Calculated properties

[PET-OMat-S (machine-learned potential)] Sn₅S₂Se₂Te in R3m, at the lattice parameters of Pb₅S₂Se₂Te: lowest optical phonon at the zone centre (negative if imaginary) = 15.28 cm⁻¹
[PBEsol] SrPbS₂ in P4/mmm: density = 5.698 g/cm³, mean distance to the nearest neighbour = 2.965 Å, mean distance from Pb to its 6 nearest neighbours = 2.968 Å, mean distance from Sr to its 6 nearest neighbours = 2.968 Å